DFT results

crystal  system  functional  remark  result
hexagonal MoSe$_{2}$ (2H, P63/mmc) with 12.5% Re occupancy of the Mo site (2.0×10²¹ Re atoms/cm³)  bulk layered crystal, periodic array of neutral dopants, at the undoped r2SCAN+rVV10 lattice, no spin-orbit coupling  LAK on r2SCAN+rVV10 geometries  the same calculation in HSE06 missed its lab check  calculated change in the band gap (undoped host with as many electrons in jellium) -0.002 eV
the reaction CO2* → CO* + O* on Si-terminated CoSi2(111) precovered with 3.6 CO per nm²  1.12 nm² cell  harmonic transition-state theory on optB88-vdW//rev-vdW-DF2  the same calculation in rev-vdW-DF2 missed its lab check on clean surfaces' barriers  log10 of the forward rate constant in s⁻¹ (200 °C) 6.8; log10 of the forward rate constant in s⁻¹ (300 °C) 8.1; log10 of the forward rate constant in s⁻¹ (400 °C) 9.0; log10 of the backward rate constant in s⁻¹ (300 °C, per site at unit coverages) 10.9